- amorphous InGaZnO4 of low density (5.53 g/cm³), O atom (bonded to 3 In and 1 Ga at 1.78 to 2.43 Å), defect-free, quenched sample 3: r2SCAN meta-GGA (remark: such values missed their lab check; a learned potential made the glass) quadrupole coupling C_Q of ¹⁷O -3.46 MHz, field-gradient asymmetry η 0.04